First-principles data

orthorhombic GeS(001) covered by triclinic CaGe2O5(10-1) by r2SCAN+rVV10 => ideal work of separation (W_sep) 0.74 J/m^2, minimum interfacial distance 1.82 Å, dipole-induced potential shift at the interface 1.58 eV